With hybrid DFT (HSE06), we obtain for Hf₂Zr₂S₇Se (space group Cm, monoclinic) (at 8 GPa) a lattice constant a of 12.16 Å, a lattice constant b of 7.092 Å, a lattice constant c of 7.013 Å, a density of 5.643 g/cm³, a mean distance to the nearest neighbour of 2.509 Å and a shortest distance from Hf to its first shell of neighbours of 2.492 Å.